Simulation summary

compound	symmetry	system	theory	remark	result
α-Al<sub>2</sub>O<sub>3</sub>	-	rhenium substitutional on aluminum (Re<sub>Al</sub>)	DD-RSH-CAM	the carriers may be the host's own; a charge may not be stable	highest stable charge 4 e
a-HfO<sub>2</sub>-coated WSe<sub>2</sub> monolayer	-	O dangling bond (backed by one Hf) with F in place of the O (charge 0; 1.3 Å into the amorphous HfO2 from the interface; nearest its centre are F at 0.0 Å, Hf at 1.9 Å and O at 2.8 Å) in a stack	PBEsol on HSE06+D3(BJ) geometries	atoms' shifts narrowly missed their lab check; one small model of the interface	initial-state Hf 4f binding-energy shift caused by the defect (one atom 1.9 Å from the defect's centre) 0.27 eV; initial-state O 1s binding-energy shift caused by the defect (one atom 2.8 Å from the defect's centre) 0.07 eV; initial-state O 1s binding-energy shift caused by the defect (one atom 2.9 Å from the defect's centre) -0.02 eV; initial-state O 1s binding-energy shift caused by the defect (one atom 3.0 Å from the defect's centre, the lower in value of 2 sorts there) -0.17 eV; initial-state O 1s binding-energy shift caused by the defect (one atom 3.0 Å from the defect's centre, the higher in value of 2 sorts there) 0.01 eV; initial-state Se 3d binding-energy shift caused by the defect (one atom 3.2 Å from the defect's centre) 0.01 eV
Td-WTe<sub>2</sub>	-	structure optimized with r2SCAN, axes chosen so that c > b > a	LAK	without dispersion, so weakly bound layers or chains may lie too far apart; its Fermi surface is small, so slight doping could change this greatly	product ρλ of resistivity and mean free path (constant mean free path, along a) 189 ×10⁻¹⁶ Ω m²; product ρλ of resistivity and mean free path (constant mean free path, along b) 178 ×10⁻¹⁶ Ω m²; product ρλ of resistivity and mean free path (constant mean free path, along c) 924 ×10⁻¹⁶ Ω m²; product ρλ of resistivity and mean free path (constant mean free path, from the conductivity's mean over directions) 251 ×10⁻¹⁶ Ω m²
uncovered (0001) face of cobalt	-	surface Co atom (bonded to 9 Co, and to C of the adsorbate; level with the adsorbate-free surface's top heavy atom; one of 6 alike) beside reacted GaMe3 (split into CH3Ga (on Co) and 2 × CH3 (on Co)), adsorption density 1.19 nm⁻²	r²SCAN ΔSCF on r²SCAN+rVV10 geometries	its lab check passed, but had no case like this; other products may be lower; about the mean of a spin-split line	core-level Co 2p3/2 binding-energy shift (relative to the substrate's own line) -0.05 eV; initial-state part of the Co 2p3/2 shift (relative to the substrate's own line) -0.08 eV; final-state (screening) part of the Co 2p3/2 shift (relative to the substrate's own line) 0.03 eV
gas-phase dissociative electron attachment e⁻ + MoCpMe(CO) → MoMe(CO) + Cp⁻	-	-	r²SCAN-D4//ωB97X-D3(BJ)	not checked against measurements; a ground state's spin is unsure	thermochemical threshold energy at 0 K 2.12 eV
SiF(CH<sub>3</sub>)<sub>3</sub>(a) → SiF(CH<sub>3</sub>)<sub>2</sub>(a) + CH<sub>3</sub>(a) on the iridium (111) surface	-	-	optB88-vdW//rev-vdW-DF2	not checked against measurements	reaction energy (each species adsorbed separately) -0.81 eV
bare NiSi(010), in the setting Pnma, whose b is the shortest axis	-	surface Ni atom (bonded to H and 4 Si; 0.1 Å above the adsorbate-free surface's top heavy atom; one of 2 alike) beside reacted SiH(NMe2)3 (split into C6H18N3Si (on Si) and H (on Ni)), coverage 0.89 per nm²	PBEsol ΔSCF on r²SCAN+rVV10 geometries	its lab check passed, but had no case like this; the thin slab distorts; the surface is metastable, as it has a lower form; its calibration, in a metal, may not carry over; other products may be lower	core-level Ni 2p3/2 binding energy (from the Fermi level, calibrated to one measured line) 853.05 eV
gas-phase oxidative addition MoCp(CO)(NO) + HCl → MoHCpCl(CO)(NO)	-	-	PBE0-D3(BJ)//ωB97X-D3(BJ) (ωB97X-V for some structures)	the same calculation in ωB97M-V missed its lab check on transition metals' reaction enthalpies	reaction enthalpy at 298 K -161.7 kJ/mol
La–Sc co-doped polar o-phase HfO<sub>2</sub> (Pca2_1) with La on 6.25% and Sc on 6.25% of cation sites, compensated by vacancies on 3.12% of O sites	-	unstressed, one Hf<sub>28</sub>La<sub>2</sub>Sc<sub>2</sub>O<sub>62</sub> SQS, uniform polarization inversion, polar → tetragonal → reversed polar	LDA	not checked against measurements; the tetragonal structure is no minimum here, so the path may pass by others	switching barrier 62.4 meV per formula unit; energy of the reversed state relative to the start, with the dopants left in place 40.0 meV per formula unit; spontaneous polarization (half the charge switched along c) 46.9 μC/cm²
BN	F-43m	magnesium substitutional on boron (Mg<sub>B</sub>), charge state +1, 2 unpaired electrons, free-carrier scattering neglected	HSE06 (partly with r²SCAN force constants) + T-matrix and Boltzmann transport	the same calculation in r2SCAN missed its lab check on dopants that give free carriers; the defect's scattering is probably a little low; leaves out scattering by the defect's spin or reorientation; rough, as its spin state depends on the k-points	lattice thermal conductivity at 300 K (1e17 defects/cm³) 901 W/(m K); lattice thermal conductivity at 300 K (1e18 defects/cm³) 870 W/(m K); lattice thermal conductivity at 300 K (1e19 defects/cm³) 710 W/(m K); lattice thermal conductivity at 300 K (1e20 defects/cm³) 378 W/(m K); lattice thermal conductivity at 300 K (1e21 defects/cm³) 132 W/(m K)
e + CaI → Ca+ + I- + e (ion-pair production, gas phase)	-	-	CCSD(T)//ωB97X-D3(BJ)	not checked against measurements	thermochemical threshold energy at 0 K 5.84 eV
gaseous RhF2Cl⁺	-	quartet, cation of: chlorodifluororhodium	B2GP-PLYP-D3(BJ)//ωB97X-D3(BJ)	the doublet is spin-contaminated, so the true gap may differ much	electronic energy of the doublet relative to the quartet 0.38 eV